DFT results

MACE-MPA-0+D3(BJ) (machine-learned potential) run on BaPbHgO2Br2 (010) (space group Cm), 4.1 Å thick finished: surface energy per unit area = 0.43 J/m2
WC run on PuRu (110) (space group Pm-3m), 11.7 Å thick (remark: doubtful: it includes the strain energy of another functional's geometry) finished: surface energy per unit area = 1.31 J/m2
r2SCAN run on TiCoGe2 (100) (space group P4/nmm), 5.5 Å thick finished: surface energy per unit area = 1.92 J/m2
r2SCAN run on SrMgAuAg (11-20) (space group R3m), 11.7 Å thick finished: surface energy per unit area = 0.77 J/m2
WC run on V3Al (010) (space group Cmmm), 6.4 Å thick (remark: doubtful: it includes the strain energy of another functional's geometry) finished: surface energy per unit area = 2.15 J/m2
PBEsol run on SrCa2Zn2Si2 (11-20) (space group R-3m), 4.2 Å thick finished: surface energy per unit area = 0.92 J/m2
HSE06 run on Y2TeSe (110) (space group P4mm), 11.6 Å thick (remark: doubtful: it includes the strain energy of another functional's geometry) finished: surface energy per unit area = 0.31 J/m2
PET-MAD-S 1.6 (machine-learned potential) run on RbK2P (space group Fm-3m), (110) surface, 16.8 Å film finished: surface energy per unit area = 0.28 J/m2
N12 run on La3RuTe (010) (space group C2/m), 8.6 Å thick (remark: doubtful: it includes the strain energy of another functional's geometry) finished: surface energy per unit area = 0.80 J/m2
r2SCAN run on RhCoP (space group P4/nmm), (100) surface, 8.7 Å film finished: surface energy per unit area = 2.18 J/m2
PET-OMat-S (machine-learned potential) run on Ca4AlSn3 (101) (space group I4/mcm), 10.6 Å thick finished: surface energy per unit area = 0.68 J/m2
SG4 run on Co5NiAl6 (space group P2/m), (100) surface, 18.0 Å film (remark: doubtful: it includes the strain energy of another functional's geometry) finished: surface energy per unit area = 2.33 J/m2
r2SCAN run on Ag3In (100) (space group Pmmn), 9.4 Å thick finished: surface energy per unit area = 0.79 J/m2
PET-OMat-S (machine-learned potential) run on TiAl12 (001) (space group Im-3), 7.6 Å thick finished: surface energy per unit area = 1.03 J/m2
WC run on HfTi2Ga2 (space group P4/mbm), (100) surface, 7.2 Å film (remark: doubtful: it includes the strain energy of another functional's geometry) finished: surface energy per unit area = 2.21 J/m2
SevenNet-l3i5 (machine-learned potential) run on Ti3W3Al2 (10-10) (space group R32), 10.2 Å thick finished: surface energy per unit area = 2.67 J/m2
r2SCAN run on Fe5Sb4 (110) (space group I4/m), 6.5 Å thick (remark: doubtful: it includes the strain energy of another functional's geometry) finished: surface energy per unit area = 0.34 J/m2
HSE06 run on Sc2Au2Zn3 (space group C2/m), (100) surface, 8.8 Å film (remark: doubtful: it includes the strain energy of another functional's geometry) finished: surface energy per unit area = 1.37 J/m2
r2SCAN run on Co2NiAg (100) (space group I4/mmm), 3.6 Å thick finished: surface energy per unit area = 1.51 J/m2
r2SCAN run on MnCo4Ga5 (space group P4/mmm), (110) surface, 7.9 Å film finished: surface energy per unit area = 1.44 J/m2
PBEsol+D3(BJ) run on CuClI (100) (space group P-1), 16.2 Å thick (remark: doubtful: it includes the strain energy of another functional's geometry) finished: surface energy per unit area = 0.40 J/m2
PBEsol+D3(BJ) run on AlAs (110), 16.1 Å thick (remark: doubtful: it includes the strain energy of another functional's geometry) finished: surface energy per unit area = 1.08 J/m2
rev-vdW-DF2 run on Au3Sn2Ge2 (001) (space group C2/m), 12.5 Å thick (remark: doubtful: it includes the strain energy of another functional's geometry) finished: surface energy per unit area = 0.85 J/m2
PET-OMAD-S (machine-learned potential) run on MgY5Sc4 (101) (space group P4/mmm), 10.2 Å thick finished: surface energy per unit area = 1.05 J/m2
PBEsol run on Sc2Te3 (010) (space group P21/m), 8.1 Å thick finished: surface energy per unit area = 0.62 J/m2
r2SCAN run on Nb3Ru4Al (space group P4/mmm), (110) surface, 10.8 Å film finished: surface energy per unit area = 2.22 J/m2
r2SCAN run on BaGaGeH (11-20) (space group P3m1), 6.5 Å thick finished: surface energy per unit area = 0.75 J/m2
PET-MAD-S 1.6 (machine-learned potential) run on NaPdTl2F6 (space group I4/mmm), (100) surface, 5.9 Å film finished: surface energy per unit area = 0.41 J/m2
CHGNet 0.3.0 (machine-learned potential) run on Bi2O2S (001) (space group Pnnm), 5.7 Å thick finished: surface energy per unit area = 0.62 J/m2
r2SCAN run on Zr2VCN2 (010) (space group Imm2), 9.0 Å thick (remark: doubtful: it includes the strain energy of another functional's geometry) finished: surface energy per unit area = 1.31 J/m2
HISS run on Co2Pt4Ni3 (space group C2/m), (001) surface, 12.8 Å film (remark: doubtful: it includes the strain energy of another functional's geometry) finished: surface energy per unit area = 1.17 J/m2
HSE06 run on Co6Ni3Cu (110) (space group Amm2), 7.6 Å thick (remark: doubtful: it includes the strain energy of another functional's geometry) finished: surface energy per unit area = 1.86 J/m2